First-principles data

At the PET-OMat-S (machine-learned potential) level, Ca2Zn4B4ON (space group Cmmm) (keeping the Ca2Co4B4ON lattice) (remark: without LO-TO splitting) shows a highest Γ-point phonon frequency of 1661 1/cm.